DFT results

## gaseous Zr(NMe2)(OH)3
PBE0-D3(BJ) results
Zr-N internuclear separation (center-ligand): 2.031 Å
Zr-O internuclear separation (center-ligand): 1.947 Å
intrinsic atomic orbital charge on the central Zr: 1.62 e
q(Zr) of the central atom from Bader analysis: 2.61 e